Computed values

HfPd2Cu (space group I4/mmm) was studied in LDA, where its density of states within about 0.2 eV of the Fermi level equals 0.375 states/eV per atom and its mean Fermi velocity equals 5.403 10⁵ m/s.
Ag6InSn2 (space group C2/m) was studied in AM05, where its density of states within about 0.2 eV of the Fermi level equals 0.341 states/eV per atom.
Within LDA (VWN), Mo2TaSi2C5 (space group #156) is found to have a density of states within about 0.2 eV of the Fermi level of 0.576 states/eV per atom.
Within LDA, 2H-vanadium ditelluride (space group #194) is found to have a density of states within about 0.2 eV of the Fermi level of 0.761 states/eV per atom, a spin polarisation near the Fermi level of -19.10 % and a largest spin moment on one atom of 0.611 μB.
Within r2SCAN, PtRh5TaTi (space group #25) (at the lattice parameters of TiTaCo5Pt) is found to have a density of states within about 0.2 eV of the Fermi level of 0.400 states/eV per atom, a shear modulus (Hill average) of 264.4 GPa, a Young's modulus (Hill average) of 688.1 GPa, a Poisson's ratio (Hill average) of 0.301, a longitudinal speed of sound in a polycrystal of 7.589 km/s and a transverse speed of sound in a polycrystal of 4.045 km/s.
Ni2CeMgP2 (space group #164) was studied in LDA, where its density of states within about 0.2 eV of the Fermi level equals 0.598 states/eV per atom.
Within v2-sregTM, Pb3RuY3Ge2 (space group #189) is found to have a density of states within about 0.2 eV of the Fermi level of 0.497 states/eV per atom.
Within r2SCAN, D022 NbAl3 (space group I4/mmm) (+1.5% shear strain between [100] and [001]) is found to have a density of states within about 0.2 eV of the Fermi level of 0.147 states/eV per atom, an energy relative to the unstrained cell of 1.276 meV/atom and a shear stress of 1.732 GPa.
PbCo2Ce2GeH2 (space group #99) was studied in PBEsol+SOC, where its density of states within about 0.2 eV of the Fermi level equals 1.865 states/eV per atom, its largest spin moment on one atom equals 0.272 μB and its largest orbital moment on one atom, in size equals 0.354 μB.
HfTiMo2N2 (space group Pm) was studied in LDA, where its density of states within about 0.2 eV of the Fermi level equals 0.435 states/eV per atom.
V2Ba2O5 (space group #123) was studied in SCAN, where its density of states within about 0.2 eV of the Fermi level equals 0.439 states/eV per atom.
Within PBEsol, V2WHfSi4 (space group #25) is found to have a density of states within about 0.2 eV of the Fermi level of 0.665 states/eV per atom, a shear modulus (Hill average) of 52.48 GPa, a Young's modulus (Hill average) of 143.4 GPa, a Poisson's ratio (Hill average) of 0.366, a longitudinal speed of sound in a polycrystal of 5.464 km/s and a transverse speed of sound in a polycrystal of 2.512 km/s.